DFT results

[MACE-MPA-0 (machine-learned potential)] SnHgS2 (R-3m) (remark: without LO-TO splitting): top optical phonon = 166 cm-1